First-principles data

With r²SCAN+rVV10, we obtain for laurionite-type barium hydroxide iodide a hole effective mass along a of 1.3 m_e, a mh* (∥ b) of 1.9 m_e and a mh* (∥ c) of 2.7 m_e.

Calculations on YCr2MoO6 in R3 with r²SCAN+U yield a mh* (ab plane) of 6.6 m_e and a mh* (∥ c) of 2.6 m_e.

Calculations on C4H14F2N2O10P2U2 in P-1 with r²SCAN+rVV10 yield a hole effective mass at 4° from the b axis of 5.7 m_e, a m* of holes at 15° from the normal to (100) of 20 m_e and a hole effective mass at 19° from the c axis of 30 m_e.

With r²SCAN+rVV10, we obtain for copper chromium thiophosphate in P2_1/c a mh* (∥ b) of 1.2 m_e, a hole effective mass along a of 2.0 m_e and a mh* (⊥ ab plane) of 32 m_e.

Calculations on Gd2Ta2O7Cl2 in C2/m with r2SCAN yield a mh* (∥ b) of 2.3 m_e, an effective hole mass 19° away from the [10−1] direction of 3.2 m_e and an effective hole mass 25° away from the [101] direction of 9.5 m_e.

Calculations on MnAs4S7 in C2/m with r²SCAN+rVV10 yield a mh* (∥ b) of 1.4 m_e, an effective hole mass 14° away from the [10−1] direction of 1.5 m_e and an effective hole mass 11° away from the [101] direction of 1.9 m_e.

Calculations on CsCd2Cl5 in Cmcm with r²SCAN+rVV10 yield a mh* (∥ c) of 0.57 m_e, a mh* (∥ b) of 7.1 m_e and a hole effective mass along a of 24 m_e.

With r²SCAN+rVV10, we obtain for C15H11ClN4 in P-1 an effective hole mass 7° away from the [1−11] direction of 0.88 m_e and a hole effective mass at 16° from the b axis of 12 m_e.

With r²SCAN+rVV10, we obtain for AlAsS3 in C2/m a mh* (∥ b) of 0.38 m_e, an effective hole mass 17° away from the [10−1] direction of 3.0 m_e and an effective hole mass 17° away from the [101] direction of 11 m_e.

With r²SCAN+U, we obtain for Ba2YMoO6 in I4/mmm a mh* (ab plane) of 4.7 m_e and a mh* (∥ c) of 34 m_e.

Calculations on Pu2P3N7 in P21212 with r2SCAN yield a hole effective mass along a of 13 m_e, a mh* (∥ c) of 16 m_e and a mh* (∥ b) of 23 m_e.

With r2SCAN, we obtain for LiBC4O8 in Pnma a mh* (∥ b) of 11 m_e, a hole effective mass along a of 11 m_e and a mh* (∥ c) of 42 m_e.

With r²SCAN+rVV10, we obtain for K3DySc2Te6 in C2/m a hole effective mass along a of 0.33 m_e, a mh* (∥ b) of 0.33 m_e and a mh* (⊥ ab plane) of 2.5 m_e.

With r²SCAN+rVV10, we obtain for Cs2CaCdAs2 in P-4m2 a mh* (ab plane) of 0.95 m_e and a mh* (∥ c) of 3.5 m_e.

Calculations on K2NaUBr8 in P2/m with r²SCAN+U yield an effective hole mass 2° away from the [10−1] direction of 3.2 m_e and an effective hole mass 6° away from the [101] direction of 30 m_e.

Calculations on Ca2AgUS5 in Cmc2_1 with r2SCAN yield a mh* (∥ c) of 1.6 m_e and a hole effective mass along a of 4.9 m_e.